According to r2SCAN+rVV10, a (11$\bar{2}$0)-oriented Mg$_{4}$Ge$_{2}$Te$_{3}$ surface [P6$_{3}$/mmc] has an electron work function of 4.5 eV.

At the r²SCAN level, a (3 3 1)-oriented Ir$_{2}$FeGa surface [Fm$\bar{3}$m] shows an electron work function of 4.8 eV.

At the r2SCAN+rVV10 level, a (0001)-oriented NiPt$_{2}$ surface [P$\bar{3}$m1] shows an electron work function of 5.1 eV.

At the r²SCAN level, a (0 0 1)-oriented ordered Ba$_{0.5}$Ca$_{0.5}$Sn surface [P2$_{1}$/m] shows an electron work function of 2.0 eV.

At the rev-vdW-DF2 level, a (0001)-oriented AlTe$_{2}$ surface [P$\bar{3}$m1] shows an electron work function of 5.4 eV.

At the r²SCAN level, the (001) surface of Al2W3N6 [Cmcm] shows an electron work function of 4.1 eV.

According to r2SCAN+rVV10, a (01$\bar{1}$8)-oriented Th$_{4}$Si$_{3}$Bi surface [R$\bar{3}$m] has an electron work function of 3.8 eV.

According to r²SCAN, a (1 1 2)-oriented VMoN$_{3}$ surface [Cmcm] has an electron work function of 4.3 eV.

At the r²SCAN level, a (1 0 1)-oriented ordered Ta$_{0.5}$Nb$_{0.5}$ surface [P4/nmm] shows an electron work function of 4.0 eV.

According to r²SCAN, the (190) surface of Sc4AlN3 [Cmcm] has an electron work function of 2.9 eV.

According to r²SCAN, a (2 0 1)-oriented Mg$_{3}$Cu$_{2}$ surface [P4/mbm] has an electron work function of 3.9 eV.

At the r²SCAN level, the (001) surface of Fe3CoCu2 [Pmma] shows an electron work function of 4.6 eV.